DFT results

| compound | space group | case | theory | remark | result |
|---|---|---|---|---|---|
| Co3Fe | #221 | - | DFT-PBEsol | doubtful | electron spin polarization in an energy window around E_F -63.67 % |
| VAlO3 | #155 | +0.5% biaxial strain parallel to (0001) | DFT-PBEsol | - | electron spin polarization in an energy window around E_F 99.99 %; largest on-site spin moment 1.825 μB; energy relative to the unstrained structure 0.528 meV per atom; half-trace of the in-plane stress tensor (compression negative) 2.234 GPa |
| La4Ni3O8 | #139 | +1% biaxial strain parallel to (001) | DFT-PBE | - | electron spin polarization in an energy window around E_F -39.76 %; largest on-site spin moment 0.555 μB; energy relative to the unstrained structure 2.725 meV per atom; half-trace of the in-plane stress tensor (compression negative) 3.247 GPa |
| VSSe | - | sheet | DFT (LDA) | - | electron spin polarization in an energy window around E_F 1.85 % |
| FeMn2PtNi4 | P4mm | - | DFT-PBE | - | electron spin polarization in an energy window around E_F -34.49 %; largest on-site spin moment 3.385 μB |
| La2MnAlO6 | #123 | - | DFT-PBE | doubtful | electron spin polarization in an energy window around E_F 17.35 % |
| ReWS3Se | #156 | - | vdW-DF-cx | doubtful | electron spin polarization in an energy window around E_F -16.93 % |
| PtCrO2 | #166 | - | r2SCAN+rVV10 | not the ground state | electron spin polarization in an energy window around E_F -5.09 %; largest on-site spin moment 2.855 μB |
| Pb2RuSnO6 | #123 | - | DFT-PBEsol | doubtful | electron spin polarization in an energy window around E_F 5.65 %; largest on-site spin moment 0.866 μB |
| NbTi2O6 | #164 | - | r2SCAN+D3(BJ)-ATM | - | electron spin polarization in an energy window around E_F 99.61 %; largest on-site spin moment 0.278 μB |
| CeTi2Sn2Sb | #99 | cell parameters taken from CeTi2Ge2Sb | DFT-PBE | - | electron spin polarization in an energy window around E_F 37.71 %; largest on-site spin moment 0.479 μB |
| cubic perovskite BaRuO3 | Pm-3m | +2% uniaxial strain along [111] | DFT-PBEsol | - | electron spin polarization in an energy window around E_F 3.61 %; energy relative to the unstrained structure 3.769 meV per atom; uniaxial stress (tension positive) 4.526 GPa |
| Pb2CrN2 | #139 | - | r2SCAN+rVV10 | doubtful | electron spin polarization in an energy window around E_F 80.65 % |
| Ce2Al2GeSi | Imm2 | +1% uniaxial strain along [001] | DFT-PBE | - | electron spin polarization in an energy window around E_F 78.75 %; largest on-site spin moment 0.718 μB; energy relative to the unstrained structure 0.810 meV per atom; uniaxial stress (tension positive) 1.200 GPa |
| CuZnGe2O6 | #146 | cell parameters taken from CuZnSn2O6 | PBE+U | - | electron spin polarization in an energy window around E_F -96.95 % |
| FeCo2Ni | #123 | cell parameters taken from FePt2Ni | DFT-PBE | - | electron spin polarization in an energy window around E_F -69.62 %; largest on-site spin moment 2.917 μB; unscreened plasma energy averaged over polarisation directions 5.900 eV; ħω_p,ab 5.876 eV; unscreened plasma frequency along c 5.949 eV; ρ × λ (directional average) 7.486 10⁻¹⁶ Ω m² |
| VSnSe4 | #164 | - | DFT (LDA) | - | electron spin polarization in an energy window around E_F 60.04 %; largest on-site spin moment 1.179 μB |
| Sr2TiRuO6 | #123 | P = 2 GPa | DFT-PBE | doubtful | electron spin polarization in an energy window around E_F 21.59 %; largest on-site spin moment 0.369 μB |
| Mn3Co6Ga2Sn | P-3m1 | on the lattice of Mn3Co6Ga2Ge | DFT-PBE | doubtful: the average over energy may be far from the value at the Fermi level itself, and can even change the other way | electron spin polarization in an energy window around E_F 65.52 % |
| CoPtGeSi | #25 | - | MS2 | doubtful | electron spin polarization in an energy window around E_F -33.89 % |
| Cs2NaCoF6 | Fm-3m | -1% uniaxial strain along [111] | DFT-PBE | - | electron spin polarization in an energy window around E_F -100 %; largest on-site spin moment 3.009 μB |
| Lu2MoN2O2 | #187 | P = 2.5 GPa | DFT-r2SCAN | doubtful | electron spin polarization in an energy window around E_F -39.35 % |
| Mn2Co4GeSb | #166 | - | DFT (LDA) | - | electron spin polarization in an energy window around E_F -16.73 %; largest on-site spin moment 3.012 μB |
| cubic CoZrF6 | Fm-3m | - | DFT-r2SCAN | - | electron spin polarization in an energy window around E_F -100 %; largest on-site spin moment 2.635 μB |